| crystal | space group | system | functional | remark | specific surface energy [J/m²] |
|---|---|---|---|---|---|
| Si5CGe4 | #44 | (100)-oriented surface, film thickness 5.6 Å | PBEsol | - | 1.1 |
| ordered Al0.5Ga0.5P | #156 | (11-20)-oriented surface, film thickness 7.8 Å | LDA | doubtful: it includes the strain energy of another functional's geometry | 0.9 |